First-principles data

Formula	Case	Functional	Change in zero-point energy upon adsorption, before any reaction [eV]	ZPE correction to ΔE_r, separated reactants → product [eV]
bare Si(100), with buckled dimers (p(2×2))	reaction AlCl3 → AlCl2* + Cl* (dissociative adsorption), 1.18 nm² cell	r²SCAN+rVV10	0.04	0.03